Calculated properties

1. (100)-oriented BaSrTiO4 surface (I4mm, No. 107), 5.9 Å thick film: DFT (PBE) EA 1.7 eV
2. Nb3W (Fm-3m, No. 225): DFT (PBE) length of lattice vector a 6.540 Å
3. HfZr5N6 (P2/m, No. 10), substitutional C impurity at the N site (CN) (site 2 of 4), 1/12 substitution: r2SCAN meta-GGA density of states N(E) averaged over approximately EF ± 0.4 eV 0.302 states/eV per atom
4. TiGeSi (Fdd2, No. 43), neutral missing Ge atom (VGe), supercell size: 36 atoms, reference: pure elements: PET-MAD-S 1.6 (machine-learned potential) formation energy E_f 1.6 eV
5. TiGa3 (Pm-3m), (111) surface, 6.8 Å film: r2SCAN+SOC calculated band gap Eg 0.0 eV [expt.: bulk TiGa3 (tetragonal, I4/mmm): band gap = 0 eV (a metal, no gap)]
6. SnSSe (P3m1), Bi substituting for Se, under -1.2% of biaxial strain in the (0001) plane, 1 in 9: PBE+D3(BJ) (remark: doubtful: the moment doesn't fit the electron count, so bands are partly filled on this k-mesh) calculated HOMO-LUMO gap 0.000 eV
7. HfZrN2 (C2/m): DFT (PBEsol) (remark: doubtful: it includes the strain energy of another functional's geometry) heat of formation -2.0 eV/atom
8. (110)-oriented CoNiSnSi surface (P4mm, No. 99), 4.5 Å thick film: DFT-LDA work function Φ 4.8 eV
9. Co2Ni3 (Immm), (001) surface, 6.1 Å film: DFT-LDA magnetic moment per atom 1.1 Bohr magnetons per atom
10. HfAl (P-6m2), (11-20) surface, 10.7 Å film: r2SCAN+D3(BJ)-ATM work function Φ 3.3 eV
11. (110)-oriented zinc-blende Sn0.5Ge0.5 surface, H-terminated 11.0 Å slab: DFT (PBE) EA 4.2 eV
12. (110)-oriented AgNiCuAl surface (P4mm, No. 99), 8.2 Å thick film: r2SCAN meta-GGA (remark: doubtful) density of states N(E) averaged over approximately EF ± 0.2 eV 0.466 states/eV per atom
13. (100)-oriented ordered Hf0.5Ti0.5Si surface (Pmn21, No. 31), 7.4 Å thick film: PET-OMat-S (machine-learned potential) surface energy γ 1.9 J m⁻²
14. 3R-molybdenum diselenide, free-standing 2D crystal, 1-layer-thick film: PBE+D3(BJ) EA 3.7 eV
15. PtSTe, sheet: optB88-vdW (remark: doubtful) EA 5.6 eV
16. (11-20)-oriented ordered CdS0.5Se0.5 surface (P3m1, No. 156), 6.3 Å thick film: HSE06@PBE calculated Eg (direct) 2.687 eV